First-principles data

When the reaction Si-C + H2O → Si-OH + H-C of one molecule with one Si-C bond in hydrogenated amorphous silicon carbonitride (SiCN:H) with 39% H (modelled as Si36N22C28H54) (at one 1.92 Å bond picked for a low transition state, with the attacked Si bonded to 2 N and 2 C, and the leaving C to 1 H and 3 Si at angles of 93°, 102° and 146° to the bond, with the molecule beside it, before it reacts) is calculated with r2SCAN+rVV10 (remark: the glass is a bond-switching model), the Bader atomic charge Q of the attacked silicon centre is 2.87 e, the Bader charge of the leaving carbon is -2.11 e, the Bader charge q of the O from the incoming molecule is -1.24 e and the net Bader charge on the transferring H is 0.61 e.

We ran r2SCAN+rVV10 on the reaction Si-O + HCl → Si-Cl + H-O of one molecule with one Si-O bond in amorphous porous organosilicate (SiCOH) with a 2:3 molar ratio of methyl groups to silicon (Si27C18O45H54 structural model) (at one 1.63 Å bond picked for a low product, with the attacked Si bonded to 3 O and 1 C, and the leaving O to 2 Si at an angle of 151° to the bond, in the product) (remark: the glass is a bond-switching model) and found that its Bader atomic charge Q of the attacked silicon centre is 3.08 e, its Bader charge of the leaving oxygen is -1.48 e, its Bader charge q of the Cl from the incoming molecule is -0.77 e and its net Bader charge on the transferring H is 0.65 e.